First-principles data

When AlIn3Sb4 subjected to a strain of −1% is calculated with VASP (HSE06, coarse mesh), the coefficient of radiative recombination (B) is 1.28 10⁻¹⁰ cm³/s, the log10 of the direct electron Auger coefficient C_n is -28.98 cm⁶/s, the common logarithm of the Auger coefficient for the direct ehh process is -28.81 cm⁶/s and the energy of the lowest X or L valley above the Γ valley is 0.321 eV. When the AlInSb2 system under study is calculated with VASP (mBJ), the coefficient of radiative recombination (B) is 1.07 10⁻¹⁰ cm³/s, the log10 of the direct electron Auger coefficient C_n is -31.02 cm⁶/s and the energy of the lowest X or L valley above the Γ valley is 0.00301 eV. When GaSb subjected to a strain of +1.45% is calculated with VASP (HSE06, coarse mesh), the coefficient of radiative recombination (B) is 2.00 10⁻¹⁰ cm³/s, the log10 of the direct electron Auger coefficient C_n is -28.48 cm⁶/s and the energy of the lowest X or L valley above the Γ valley is 0.266 eV. We ran VASP (HSE06, coarse mesh) on Ga4As3Sb and found that its coefficient of radiative recombination (B) is 0.570 10⁻¹⁰ cm³/s, its log10 of the direct electron Auger coefficient C_n is -31.44 cm⁶/s and its energy of the lowest X or L valley above the Γ valley is 0.417 eV. When GaIn3As3Sb subjected to a strain of −1% is calculated with VASP (HSE06, coarse mesh), the coefficient of radiative recombination (B) is 0.279 10⁻¹⁰ cm³/s, the common logarithm of the Auger coefficient for the direct ehh process is -26.23 cm⁶/s and the energy of the lowest X or L valley above the Γ valley is 0.519 eV. We ran VASP (mBJ) on GaIn3As3P subjected to a strain of −1.2% and found that its coefficient of radiative recombination (B) is 0.417 10⁻¹⁰ cm³/s, its log10 of the direct electron Auger coefficient C_n is -30.05 cm⁶/s and its energy of the lowest X or L valley above the Γ valley is 0.427 eV. When In2AsP subjected to a strain of +0.6% is calculated with VASP (HSE06, coarse mesh), the coefficient of radiative recombination (B) is 0.566 10⁻¹⁰ cm³/s, the log10 of the direct electron Auger coefficient C_n is -30.08 cm⁶/s and the energy of the lowest X or L valley above the Γ valley is 0.979 eV. We ran VASP (mBJ) on In4As3Sb subjected to a strain of −1% and found that its coefficient of radiative recombination (B) is 0.107 10⁻¹⁰ cm³/s, its common logarithm of the Auger coefficient for the direct ehh process is -26.11 cm⁶/s and its energy of the lowest X or L valley above the Γ valley is 0.830 eV. We ran golden rule on k·p from HSE with spin-orbit coupling, exact exchange interpolated by composition on GaInAs2 subjected to a strain of −2% and found that its coefficient of radiative recombination (B) is 1.63 10⁻¹⁰ cm³/s. When GaIn3As4 subjected to a strain of −1.6% is calculated with VASP (HSE06, coarse mesh), the coefficient of radiative recombination (B) is 0.778 10⁻¹⁰ cm³/s, the common logarithm of the Auger coefficient for the direct ehh process is -27.56 cm⁶/s and the energy of the lowest X or L valley above the Γ valley is 0.554 eV.